First-principles data

AuMnTiHf (P4mm, no. 99), using the HfTiMnNi cell parameters / PET-OMat-S (machine-learned potential) / lowest ω_opt(Γ) (< 0 if imaginary): 113.4 1/cm
Al4PAs3 (R3m, no. 160), -1% (0001) biaxial strain / DFT (PBEsol) / lowest ω_opt(Γ) (< 0 if imaginary): 57.95 1/cm / direction-averaged lattice contribution to the thermal conductivity at room temperature: 44.30 W/mK / lattice thermal conductivity κ⊥ (normal to c) at room temperature: 48.30 W/mK / average lattice thermal conductivity of the isotopically pure crystal at room temperature: 44.30 W/mK
BaGa2H6 (R3m) / HSE06+D3(BJ) / lowest ω_opt(Γ) (< 0 if imaginary): -312.0 1/cm
Ba2CuAgGe6 (Amm2) / MACE-MPA-0 (machine-learned potential) / lowest ω_opt(Γ) (< 0 if imaginary): 55.48 1/cm
silver indium diselenide (R-3m, no. 166) / DFT-LDA / lowest ω_opt(Γ) (< 0 if imaginary): 67.41 1/cm
Ga2SiSe (I-42d, no. 122), -1% (100) biaxial strain / DFT (PBEsol) / lowest ω_opt(Γ) (< 0 if imaginary): 65.15 1/cm
Ga3InSb4 (Cm, no. 8) / DFT (r2SCAN) / lowest ω_opt(Γ) (< 0 if imaginary): 39.72 1/cm
anti-ReO3 copper(I) nitride, +2.4% (110) biaxial strain / DFT (PBEsol) / lowest ω_opt(Γ) (< 0 if imaginary): 80.17 1/cm